Calculated properties

Task: estimate the r2SCAN on HSE06 geometries result for Mg on B's site next to a vacancy of N in BN (F-43m) (charge -1, spin 1/2, about Cs symmetry).
Answer: net unpaired spin on all boron atoms combined 0.79 electrons, net unpaired spin on all magnesium atoms combined 0.08 electrons and net unpaired spin on all nitrogen atoms combined 0.13 electrons